Simulation summary

r2SCAN run on Rh [Fm-3m, #225], substitutional-interstitial Cl-O pair (Cl on the Rh site), 108-site supercell finished: pair separation r(Cl–O) for the most stable structure identified = 2.30 Å